Calculated properties

Formula  Symmetry  Theory  E_mix (ref. ScAgTe2 and ScAgSe2, both P-3m1) [meV/atom]
Sc3Ag3Te2Se4  C2/m, monoclinic  SCAN+rVV10  6.790